Calculated properties

With DFT (r2SCAN), we obtain for interstitial molecular N2 in amorphous In-Ga-Zn-O with In:Ga:Zn of 1:1:2 (0 charge state, N2 molecule, neither N coordinated to a metal cation) (remark: a learned potential made the glass) a N-N bond length of 1.096 Å, a highest harmonic wavenumber of the defect's atoms, with the host held of 2372 cm-1 and a mean Bader charge of that N of -0.04 e.